DFT results

An O atom (bonded to 1 In, 2 Ga and 1 Zn at 1.89 to 2.45 Å) in a-InGaZnO4 (cooling rate 3 K/ps) (defect-free, quenched sample 4) was studied in r²SCAN with semicore states (remark: such values missed their lab check; a learned potential made the glass), where its ¹⁷O quadrupolar coupling constant C_Q equals 3.11 MHz. An O atom (bonded to 1 Ga and 2 Zn; 3.21 Å from the defect) at interstitial H (charge -1; as H on metal; nearest metals Zn at 1.7 Å, Zn at 1.8 Å, Zn at 2.6 Å, Zn at 3.3 Å and Zn at 3.3 Å) in Ga-Zn-O in the amorphous phase (Ga:Zn at. ratio 1:5) was studied in LAK on r²SCAN geometries (remark: such values missed their lab check; a learned potential made the glass; usually not the lowest form at this charge), where its ¹⁷O quadrupolar coupling constant C_Q equals 4.30 MHz.